With a learned potential, we obtain for YRh4Ga3 (R-3m) a relative energy of the lowest competing CSP structure (this crystal = 0, both MLIP-relaxed) of -9 meV per atom.